r²SCAN + Landauer transport gives Co at the Σ7 (321) symmetric tilt boundary with a [1̄11] tilt axis in fcc iridium (substitutional solute on the Ir site, 3.62 atoms nm⁻²) (remark: this method missed its lab check on pure metals' clean boundaries; what a magnetic solute adds depends strongly on the functional; may not be converged) a spin-up areal resistance of 1.80 fΩ m² and a RA_↓ of 1.72 fΩ m².